Computed values

SiO2 on the polar faces of 4H-SiC, Si atom (bonded to 1 H at 1.49 Å and 3 C at 1.85 to 1.88 Å; bonded to the added H; 0.9 Å into the 4H-SiC from the interface at the Si face (0001) of 4H-SiC) at interstitial H (charge -1; 0.6 Å into the amorphous SiO2 from the interface at the Si face (0001) of 4H-SiC) in a stack
functional: PBEsol ΔSCF on HSE06 geometries
remark: atoms' shifts narrowly missed their lab check; one small model of the interface; the frozen core made Si's shifts 12% too large in test molecules
core-level Si 2p binding-energy shift (relative to the same atom without the defect): -0.70 eV
initial-state part of the Si 2p shift (relative to the same atom without the defect): -0.90 eV
final-state (screening) part of the Si 2p shift (relative to the same atom without the defect): 0.20 eV

Si(001) with an overlayer of SiO₂ (model 2), Si atom (bonded to 3 O at 1.62 to 1.66 Å and 1 Si at 2.53 Å; 1.3 Å from the defect's centre; 2.2 Å into the amorphous SiO2 from the interface) at an O vacancy (charge 0; 2.5 Å into the amorphous SiO2 from the interface) in a stack
functional: PBEsol ΔSCF on HSE06 geometries
remark: atoms' shifts narrowly missed their lab check; one small model of the interface; the frozen core made Si's shifts 12% too large in test molecules; includes this model's interface dipole
core-level Si 2p binding-energy shift (relative to the mean line inside the Si without the defect): 3.14 eV
initial-state part of the Si 2p shift (relative to the mean line inside the Si without the defect): 1.60 eV
final-state (screening) part of the Si 2p shift (relative to the mean line inside the Si without the defect): 1.54 eV

Si-I, Ge–Cl complex (Ge(Si)–Clᵢ), charge +1, atom: Si with 1 Cl at 2.14 Å, 2 Si at 2.30 to 2.37 Å and 1 Ge at 2.37 Å, 2.1 Å from the defect
functional: HSE06 ΔSCF on r²SCAN geometries
remark: such values missed their lab check; one k-point can split like atoms by about 0.3 eV; the frozen core may make Si's shifts 10 to 20% too large
core-level Si 2p binding-energy shift (relative to the perfect crystal): 1.11 eV